[r2SCAN] SrCuAlSe₃ (space group P2₁/m, No. 11): electronic dielectric constant = 6.95, ionic part of the relative permittivity = 9.37, optical index n = 2.64, birefringence δ = 0.265, below-gap reflectance = 0.203, electronic polarisability = 21.2 Å³ per formula unit
[r2SCAN] Y₂CS (space group R3̄m, No. 166): frequency of the highest polar LO mode = 535 1/cm
[HSE06 with spin–orbit coupling] Sr₃Zn₂P₄ (space group C2/m, No. 12): undoped Seebeck coefficient α at 300 K (scattering rate ∝ DOS) = 246 uV/K, undoped Seebeck coefficient α at 600 K (scattering rate ∝ DOS) = 100 uV/K, undoped Seebeck coefficient α at 900 K (scattering rate ∝ DOS) = 45 uV/K
[r²SCAN with spin–orbit coupling] Si7C (space group P-43m) (remark: The undoped crystal's own electrons and holes change the coefficient by 10 μV/K or more up to 10²⁰ per cm³ at 300 K, up to 10²⁰ at 600 K and up to 10²⁰ at 900 K, and the second set's often at heavier doping and lower temperature too. Those values hang on the overlap, and on giving electrons and holes the same relaxation time. r2SCAN can close a real gap. HSE06 gives these bands a gap of 0.20 eV): undoped Seebeck coefficient α at 300 K (scattering rate ∝ DOS) = -61 uV/K, undoped Seebeck coefficient α at 600 K (scattering rate ∝ DOS) = -57 uV/K, undoped Seebeck coefficient α at 900 K (scattering rate ∝ DOS) = -36 uV/K
[r²SCAN+rVV10] CsEuSiS₄ (space group P2₁2₁2₁, No. 19), absolute temperature 600 K: median velocity of phonons carrying heat along the worst-conducting direction = 1.2 km/s, median relaxation time τ of the heat carriers in the most thermally resistive direction = 8.0 ps
[r2SCAN] Ca₂Ru₂O₇ (space group Fd3̄m, No. 227): mean phonon frequency = 345 1/cm, θD (from mean phonon frequency) = 663 K, maximum phonon gap width Δω_max = 0 1/cm, ZPE = 64.3 meV/atom, cV(298 K) = 0.543 J/(g K)
[r²SCAN+U] Mn₄Ta₂O₉ (space group P3̄c1, No. 165): average second-order on-site IFC of Mn atoms = 134 N/m, average second-order on-site IFC of Ta atoms = 546 N/m, average second-order on-site IFC of O atoms = 202 N/m
[HSE06 with spin–orbit coupling] BaTiF6 (space group R-3m), electrons (remark: The electrons are so heavy that they may hop rather than move in bands, which the calculation assumes): thermopower at 300 K for a doping level of 1e+18 cm⁻³ = -776 uV/K, thermopower at 300 K for a doping level of 1e+19 cm⁻³ = -578 uV/K, thermopower at 300 K for a doping level of 1e+20 cm⁻³ = -380 uV/K, thermopower at 300 K for a doping level of 1e+21 cm⁻³ = -185 uV/K
[r2SCAN] CaAl12Si4O27 (space group P-3), at 300 K: frequency at 50% cumulative lattice thermal conductivity = 106 1/cm, frequency at 90% cumulative lattice thermal conductivity = 308 1/cm
[r²SCAN+rVV10] In₂SnS (space group I4̄2d, No. 122), absolute temperature 300 K: frequency at 50% cumulative lattice thermal conductivity = 27 1/cm, frequency at 90% cumulative lattice thermal conductivity = 84 1/cm
[r²SCAN with spin–orbit coupling] TmCuSn (space group P6₃/mmc, No. 194) (remark: The undoped crystal's own electrons and holes change the coefficient by 10 μV/K or more up to 10²¹ per cm³ at 300 K, up to 10²¹ at 600 K and up to 10²¹ at 900 K, and the second set's often at heavier doping and lower temperature too. Those values, of which some even have their sign reversed, hang on the overlap, and on giving electrons and holes the same relaxation time. r2SCAN can close a real gap. In the DFT code and without spin-orbit coupling, HSE06 gives these bands no gap): carrier concentration n = p in the undoped material at 300 K = 1.7e+21 cm⁻³, carrier concentration n = p in the undoped material at 600 K = 1.8e+21 cm⁻³, carrier concentration n = p in the undoped material at 900 K = 1.8e+21 cm⁻³
[HSE06 with spin–orbit coupling] Ag2AlBO4 (space group I-4), electrons: thermopower at 900 K for a doping level of 1e+18 cm⁻³ = -522 uV/K, thermopower at 900 K for a doping level of 1e+19 cm⁻³ = -326 uV/K, thermopower at 900 K for a doping level of 1e+20 cm⁻³ = -146 uV/K